DFT results

formula	space group	system	theory	remark	result
hexagonal ZrO	P-62m	La substituting for Zr (6-fold site), 1 in 18	GGA-PBEsol	-	D(E) averaged from about 0.4 eV below to about 0.4 eV above EF 0.131 states/eV per atom
BaGdO2	R-3m, rhombohedral	(11-20) surface, 7.1 Å thick film	GGA-PBEsol	-	D(E) averaged from about 0.2 eV below to about 0.2 eV above EF 0.623 states/eV per atom; spin polarization near the Fermi level -17.12 %; highest spin magnetic moment among all atomic sites 6.776 Bohr magnetons
Hf4RhAu	P4/mmm, tetragonal	neutral Rh vacancy (VRh), 24-atom supercell, elemental reference states	rev-vdW-DF2	doubtful: it includes the strain energy of another functional's geometry	formation enthalpy 2.53 eV
YHf4Co5	P4/mmm	(110) surface, 8.9 Å film	HSE	doubtful: it includes the strain energy of another functional's geometry	surface energy 2.09 J/m2
Mo2CoNiGe2	Pmc21, orthorhombic	-	r²SCAN	-	mean atomic volume 13.3 Å^3/atom
ScIn4AlN6	P3m1, trigonal	-	HSE	-	computed maximum gap around the Fermi energy 1.565 eV; computed HOMO-LUMO gap 1.565 eV
Mo2CoAl9	P1, triclinic	neutral Al vacancy (VAl) (site 2 of 5), 36-atom supercell	LDA	-	D(E) averaged from about 0.4 eV below to about 0.4 eV above EF 0.535 states/eV per atom
CsFeGaF6	P312, trigonal	(11-20) surface, 5.4 Å thick film	HSE	doubtful: the result may have an error that comes from the set-up or the analysis	highest spin magnetic moment among all atomic sites 3.439 Bohr magnetons